First-principles data

cubic diamond (C), substitutional Ti atom (TiC), defect charge -1, spin moment 1 μ_B, phonon-electron scattering not included
functional: r2SCAN + T-matrix and Boltzmann transport
remark: this method missed its lab check on dopants that give free carriers; leaves out scattering by the defect's spin or reorientation; rough, as its electronic state depends on the k-points
phononic thermal conductivity at 300 K with 1 × 10¹⁷ defects per cubic centimeter: 2310 W/(m K)
phonon heat conductivity for 1 × 10¹⁸ defects per cubic centimetre at 300 K: 2120 W/(m K)
lattice thermal conductivity at 300 K for a defect concentration of 1 × 10¹⁹ cm⁻³: 1380 W/(m K)
lattice contribution to the thermal conductivity at 300 K with 1 × 10²⁰ defects per cm³: 460 W/(m K)

rutile SnO2 [P42/mnm], Mg at an interstitial site (Mg_i), charge state +2, free-carrier scattering neglected, defect concentration 1 × 10²⁰ cm⁻³, directionally averaged
functional: r2SCAN + T-matrix and Boltzmann transport
remark: this method missed its lab check on dopants that give free carriers; the defect's scattering is probably a little low
lattice thermal conductivity at 300 K with defect scattering from force-constant changes only (defect mass neglected): 32.4 W/(m K)

alpha-Ga2O3 [R-3c], Cu on Ga's site, neutral, 2 unpaired electrons, 1e20 defects/cm³, averaged over directions
functional: PBEsol (partly with r2SCAN force constants) + T-matrix and Boltzmann transport
remark: the same calculation in r2SCAN missed its lab check; leaves out scattering by the defect's spin or reorientation
κ_lat at 300 K with the defects modeled as pure mass disorder: 15.2 W/(m K)
κ_L (300 K, defect IFC perturbation only): 15.0 W/(m K)

4H-SiC [P63mc], H on C's site, 4H polytype, quasi-cubic (k) C site, charge -1, H relaxed off the site, no free-carrier scattering, 1e20 defects/cm³, averaged over directions
functional: HSE06 (partly with r2SCAN force constants) + T-matrix and Boltzmann transport
remark: the same calculation in r2SCAN missed its lab check on dopants that give free carriers; the defect's scattering is probably a little low; from a small supercell, whose images affect the defect strongly; rough, as an atom is too loosely held to be harmonic
κ_L (300 K, defect IFC perturbation only): 95.4 W/(m K)

sphalerite ZnTe, B on Zn's site, charge +1, no free-carrier scattering, 1e20 defects/cm³
functional: r2SCAN + T-matrix and Boltzmann transport
remark: this method missed its lab check on dopants that give free carriers
κ_lat at 300 K with the defects modeled as pure mass disorder: 16.6 W/(m K)

ZnInGaO4 [R3m], Na substitutional on In (NaIn), ordered structure, neutral defect, directionally averaged
functional: PBEsol (partly with r2SCAN force constants) + T-matrix and Boltzmann transport
remark: the same calculation in r2SCAN missed its lab check; the real, disordered material conducts heat much less well
phononic thermal conductivity at 300 K with 1 × 10¹⁷ defects per cubic centimeter: 22.7 W/(m K)
phonon heat conductivity for 1 × 10¹⁸ defects per cubic centimetre at 300 K: 22.6 W/(m K)
lattice thermal conductivity at 300 K for a defect concentration of 1 × 10¹⁹ cm⁻³: 21.2 W/(m K)
lattice contribution to the thermal conductivity at 300 K with 1 × 10²⁰ defects per cm³: 15.1 W/(m K)
lattice thermal conductivity at 300 K for a defect concentration of 1 × 10²¹ cm⁻³: 6.88 W/(m K)